Computed values

1. gas-phase reaction Mo(OEt)4 → Mo(OH)(OEt)3 + C2H4: r2SCAN-D4//PBE0-D3(BJ) (remark: not checked against measurements) activation enthalpy at 298 K (one step) 234.7 kJ/mol